1. Pr-doped monoclinic ZrO<sub>2</sub> (P21/c) with Pr on 6.25% of cation sites and charge-compensating vacancies on 1.56% of O sites, stress-free, one quasi-random Zr30Pr2O63 cell: r²SCAN+rVV10 average AIM (Bader) charge of Pr 2.21 e, average AIM (Bader) charge of Zr 2.68 e, average AIM (Bader) charge of O -1.35 e